{"formula": "Li6MgPd12", "sg": "R-3", "xc": "r2SCAN+rVV10, from the optical spectrum", "Drude plasma frequency [eV]": 2.49}
{"formula": "LuGeO3Cl", "sg": "C2/m", "xc": "Boltzmann equation in r2SCAN", "proportion of κL due to wave-like phonon tunnelling at 300 K (Boltzmann equation, r2SCAN) [%]": 5.02, "ratio of largest to smallest principal lattice thermal conductivity at 300 K from the phonon Boltzmann equation at the r²SCAN level": 2.76, "lattice thermal conductivity along the least conductive direction at 300 K (BTE, r2SCAN) [W/m·K]": 2.28, "mean relative phonon linewidth at 300 K (BTE, r2SCAN) [%]": 1.95, "directionally averaged lattice contribution to the thermal conductivity at 300 K (DFT, r2SCAN) [W/m·K]": 4.6}